DFT results

Within DFT-r2SCAN, B in an interstitial site at the commensurate NiAl(110)/low-quartz SiO₂(0001) interface with O termination on the SiO₂ side (site of lowest segregation energy, one solute atom per 1.74 nm², near-coincidence match of 15:8 surface cells, in-plane rotation 30°, misfit accommodated by straining SiO₂ 2.9% and 0.8%) (remark: an idealized interface, with no sites tried inside the SiO2; the partner has distorted) is found to have a Bader charge of the B solute of 1.37 e.